AlSb(100) [F-43m] with an InAs(100) [F-43m] overlayer, lattice match 2
functional: r2SCAN+rVV10
work of separation: 1.96 J/m2

Si(111) [Fd-3m] with a BiO<sub>2</sub>(111) [C2/c] overlayer
functional: r2SCAN+rVV10
work of separation: 4.75 J/m2
interface dipole: 1.24 eV

C(0001) (graphite type) with an Ag(111) overlayer
functional: r2SCAN+rVV10
remark: this method failed its lab check
work of separation: 0.48 J/m2
adhesion energy W<sub>ad</sub> (capped at twice the metal's surface energy): 0.48 J/m2
experiment: Ag on C (diamond): work of adhesion 0.45 J/m² (1273 K, liquid metal, wetting angle)

LaSF(001) [P4/nmm] with a Cu<sub>3</sub>TaTe<sub>4</sub>(100) [P-43m] overlayer
functional: r2SCAN+rVV10
work of separation: 0.66 J/m2
interface dipole: 0.04 eV

Zr<sub>3</sub>GeO<sub>8</sub>(001) [I-42m] with a ZrSi<sub>2</sub>(010) [Cmcm] overlayer
functional: r2SCAN+rVV10
remark: this method failed a lab check: work of separation
work of separation: 2.02 J/m2

F-43m AlAs(110) on P3121 BiPO4(10-10)
functional: r2SCAN+rVV10
work of separation: 0.94 J/m2
interface dipole: -0.36 eV

Cd(0001) on LiTaO3(11−20) (lithium niobate structure)
functional: r2SCAN+rVV10
remark: this method failed a lab check: a work of adhesion's change between two substrates
work of separation: 0.40 J/m2
adhesion energy W<sub>ad</sub> (capped at twice the metal's surface energy): 0.40 J/m2
contact angle: 98 degrees

Ba<sub>2</sub>HfS<sub>4</sub>(101) [I4/mmm] with a LiNbO<sub>3</sub>(11-20) [R3c] overlayer
functional: r2SCAN+rVV10
work of separation: 1.10 J/m2
interface dipole: 1.09 eV

Fd-3m YNi2(110) on P21/m NbSe3(001)
functional: r2SCAN+rVV10
work of separation: 2.31 J/m2
shortest nearest-neighbor distance across the interface: 2.25 Å
work function of YNi<sub>2</sub> minus that of NbSe<sub>3</sub>: -1.27 eV

La<sub>2</sub>Sn<sub>2</sub>O<sub>7</sub>(100) [Fd-3m] with an Ag<sub>2</sub>ZnSnS<sub>4</sub>(001) [I-42m] overlayer
functional: r2SCAN+rVV10
work of separation: 1.17 J/m2

Pb<sub>3</sub>O<sub>4</sub>(110) [Pbam] with a BaTiSi<sub>3</sub>O<sub>9</sub>(0001) [P-6c2] overlayer
functional: r2SCAN+rVV10
work of separation: 1.60 J/m2

GeO<sub>2</sub>(10-10) [P3<sub>1</sub>21] with an InGaO<sub>3</sub>(0001) [P6<sub>3</sub>/mmc] overlayer
functional: r2SCAN+rVV10
work of separation: 1.57 J/m2
interface dipole: -1.14 eV

SnO(001) [P4/nmm] with a TaAs(001) [I4<sub>1</sub>md] overlayer
functional: r2SCAN+rVV10
remark: this method failed a lab check: work of separation
work of separation: 0.34 J/m2

Y<sub>3</sub>Al<sub>5</sub>O<sub>12</sub>(110) [Ia-3d] with a HoRh(110) [Pm-3m] overlayer
functional: r2SCAN+rVV10
remark: this method failed a lab check: work of separation
work of separation: 2.80 J/m2

Fddd RuAl2(111) on I-42d SiO2(101)
functional: r2SCAN+rVV10
work of separation: 1.10 J/m2
interface dipole: -0.09 eV

P-3m1 PtSe2(0001) on 4H SiC(0001)A
functional: r2SCAN+rVV10
remark: this method failed a lab check: work of separation
work of separation: 1.12 J/m2